## As₂CdNa₄ (R3̄m, no. 166)
GW (G₀W₀@HSE06) results
theoretical electronic band gap: 1.61 eV

## Ba₂SnTe₃ (C2/c, no. 15), at 4.5 GPa
DSH results
theoretical electronic band gap: 1.93 eV